DFT-HSE06 run on PdMnFe2 in Cmmm, No. 65 (remark: not the ground state; doubtful; without LO-TO splitting) finished: top zone-centre optical mode = 272 cm^-1